Ni$_2$PtW(100) [I$\bar{4}$m2], slab thickness = 7.3 Å / DFT-PBEsol / surface energy γ 2.9 J/m2
CrNbP(10$\bar{1}$0) [P$\bar{6}$2m], slab thickness = 11.0 Å / DFT-PBEsol / surface energy γ 2.7 J/m2
AlRu$_4$Ti$_5$(110) [P4/mmm], slab thickness = 8.7 Å / hybrid DFT (HSE06) (remark: doubtful: it includes the strain energy of another functional's geometry) / surface energy γ 2.5 J/m2
PbCuY(10$\bar{1}$0) [P6$_3$mc], slab thickness = 15.8 Å / r2SCAN+rVV10 (remark: doubtful: it includes the strain energy of another functional's geometry) / surface energy γ 1.6 J/m2
Hg$_2$Cd$_3$S$_4$Se(100) [I$\bar{4}$m2], slab thickness = 6.3 Å / HISS (remark: doubtful: it includes the strain energy of another functional's geometry) / surface energy γ 0.4 J/m2
AuZr$_2$C(001) [Cmcm], slab thickness = 9.3 Å / PET-OMat-S (machine-learned potential) / surface energy γ 1.5 J/m2
Sn$_2$ZnNiPt$_2$La$_3$(010) [Amm2], slab thickness = 12.9 Å / DFT (r2SCAN) / surface energy γ 1.0 J/m2
Al$_3$Ag$_5$(11$\bar{2}$0) [R3m], slab thickness = 5.8 Å / r2SCAN+D3(BJ)-ATM (remark: doubtful: it includes the strain energy of another functional's geometry) / surface energy γ 1.2 J/m2
In$_3$Sc$_2$(100) [P4/m], slab thickness = 17.7 Å / DFT-PBEsol / surface energy γ 1.1 J/m2
Zn$_3$PdPt$_2$Zr$_3$(10$\bar{1}$0) [P$\bar{6}$2m], slab thickness = 12.4 Å / r2SCAN+SOC (remark: doubtful: it includes the strain energy of another functional's geometry) / surface energy γ 2.1 J/m2
AlAg$_2$Y$_3$(10$\bar{1}$0) [P$\bar{3}$m1], slab thickness = 4.4 Å / rev-vdW-DF2 (remark: doubtful: it includes the strain energy of another functional's geometry) / surface energy γ 1.2 J/m2
MnP-type vanadium monosulfide(110), slab thickness = 4.1 Å / DFT-PBEsol / surface energy γ 1.4 J/m2
MoTaN(11$\bar{2}$0) [R3m], slab thickness = 5.9 Å / DFT-PBEsol (remark: doubtful: the cell's symmetry or starting geometry may have kept it from a lower structure) / surface energy γ 3.0 J/m2
Sn$_2$Al$_3$PtCa$_3$(10$\bar{1}$0) [P$\bar{6}$2m], slab thickness = 12.5 Å / DFT-PBEsol / surface energy γ 0.9 J/m2
Ti2Nb3Ru5 [C2/m], (100) surface, 19.4 Å film / DFT-PBEsol / surface energy γ 2.7 J/m2
MoGe$_2$ (molybdenum digermanide) [P6$_2$22], (0001)-oriented surface, slab thickness = 13.5 Å / DFT (LDA) (remark: doubtful: it includes the strain energy of another functional's geometry) / surface energy γ 1.7 J/m2
TaZr$_2$Ge$_6$(001) [C222], slab thickness = 13.9 Å / hybrid DFT (HSE06) (remark: doubtful: it includes the strain energy of another functional's geometry) / surface energy γ 1.7 J/m2
Ga$_2$AuPdCa(100) [P4/nmm], slab thickness = 6.3 Å / DFT (r2SCAN) / surface energy γ 1.0 J/m2
Cr$_2$MnAg$_2$S$_6$(010) [C2/m], slab thickness = 10.2 Å / r2SCAN+rVV10 (remark: doubtful: it includes the strain energy of another functional's geometry) / surface energy γ 0.8 J/m2
Y$_2$BaS$_3$(10$\bar{1}$0) [P$\bar{3}$m1], slab thickness = 3.4 Å / hybrid DFT (HSE06) (remark: doubtful: it includes the strain energy of another functional's geometry) / surface energy γ 1.2 J/m2
NbAlC$_2$(11$\bar{2}$0) [R$\bar{3}$m], slab thickness = 4.7 Å / mBEEF (remark: doubtful: it includes the strain energy of another functional's geometry) / surface energy γ 2.9 J/m2
RbCsBr$_2$F$_2$(110) [I4mm], slab thickness = 11.8 Å / hybrid DFT (HSE06) / surface energy γ 0.1 J/m2
Cu$_7$Pt$_3$(010) [C2/m], slab thickness = 7.5 Å / DFT-PBEsol / surface energy γ 2.0 J/m2
Pd$_2$Mg(001) [Pnma], slab thickness = 4.1 Å / PET-OMat-S (machine-learned potential) / surface energy γ 1.3 J/m2
FePSe(001) [P2$_1$/c], slab thickness = 5.3 Å / DFT-PBEsol / surface energy γ 0.9 J/m2
CdZrF6 [Fm-3m], (001) surface, 12.7 Å film / GAM (remark: doubtful: it includes the strain energy of another functional's geometry) / surface energy γ 0.3 J/m2
InTeS$_2$(11$\bar{2}$0) [R$\bar{3}$m], slab thickness = 7.5 Å / r2SCAN+D3(BJ)-ATM / surface energy γ 0.5 J/m2
GaNiFeMn(110) [F$\bar{4}$3m], slab thickness = 8.0 Å / PET-OMat-S (machine-learned potential) / surface energy γ 1.8 J/m2
FeMn$_2$B$_2$(101) [P4/mbm], slab thickness = 9.0 Å / BEEF-vdW (remark: doubtful: it includes the strain energy of another functional's geometry) / surface energy γ 3.1 J/m2
MoTi$_5$(001) [P$\bar{1}$], slab thickness = 19.8 Å / DFT (LDA) (remark: doubtful: it includes the strain energy of another functional's geometry) / surface energy γ 2.0 J/m2
Hf$_3$SiN(110) [Cmcm], slab thickness = 6.4 Å / r2SCAN+SOC (remark: doubtful: it includes the strain energy of another functional's geometry) / surface energy γ 2.4 J/m2
Ga$_3$As$_2$Sb(10$\bar{1}$0) [P31m], slab thickness = 6.2 Å / DFT-PBEsol / surface energy γ 0.6 J/m2